* Li2CdI4 in #111: PET-OMat-S (machine-learned potential) bulk elastic modulus 10 GPa